DFT results

formation of MoO(OH)ClF2 from MoO2F2 and HCl via gas-phase addition | ωB97X-D3(BJ) | ΔS of reaction at 1 bar and 298 K: -130.1 J/(mol K) | ZPE contribution to the enthalpy of reaction: 12.8 kJ/mol
gas-phase proton-transfer reaction SiHCl3 + (CH3)2NNH2 → SiCl3NHN(CH3)2 + H2 | ωB97X-D3(BJ) | ΔS of reaction at 1 bar and 298 K: -52.3 J/(mol K) | ZPE contribution to the enthalpy of reaction: -22.6 kJ/mol
bimolecular oxidative-addition reaction between CuCl(g) and CH<sub>4</sub>(g) producing CuH(CH<sub>3</sub>)Cl(g) | ωB97X-D3(BJ) (remark: a species has a lower, rearranged form) | ΔS of reaction at 1 bar and 298 K: -76.9 J/(mol K) | ZPE contribution to the enthalpy of reaction: -16.3 kJ/mol
gas-phase oxidative addition Pt(CH3)2(cod) + Si2H6 → Pt(SiH3)2(CH3)2(cod), cod: 1,5-cyclooctadiene | ωB97X-D3(BJ) | ΔS of reaction at 1 bar and 298 K: -190.9 J/(mol K) | ZPE contribution to the enthalpy of reaction: 16.6 kJ/mol
gas-phase reaction HfI4 + SiH(OSiH3)3 → HfHI3 + SiI(OSiH3)3, second reactant: a molecular model of a hydride; surface modeled: silica | ωB97X-D3(BJ) | ΔS of reaction at 1 bar and 298 K: 26.1 J/(mol K) | ZPE contribution to the enthalpy of reaction: -6.1 kJ/mol
HfF<sub>4</sub> + SiH<sub>4</sub> → Hf(SiH<sub>3</sub>)F<sub>3</sub> + HF (silylation, gas phase) | ωB97X-D3(BJ) | ΔS of reaction at 1 bar and 298 K: 22.5 J/(mol K) | ZPE contribution to the enthalpy of reaction: 0.1 kJ/mol
gas-phase protolysis Ni(CH2CHCH2)Cp + CH3OH → Ni(CH2CHCH2)(CH3O) + CpH | ωB97X-D3(BJ) | ΔS of reaction at 1 bar and 298 K: 24.7 J/(mol K) | ZPE contribution to the enthalpy of reaction: -3.1 kJ/mol
gas-phase oxidative addition Pt(acac)2 + H2 → PtH2(acac)2, acac: acetylacetonate | ωB97X-D3(BJ) | ΔS of reaction at 1 bar and 298 K: -99.6 J/(mol K) | ZPE contribution to the enthalpy of reaction: 21.0 kJ/mol